DFT results

Compound; Space group; Method; Calculated band gap including spin-orbit coupling [eV]; Density [g/cc]; ΔE vs. competing phases [meV per atom]
In15AlTe8Se16; Cm; HSEsol; 2.03; 4.97; 5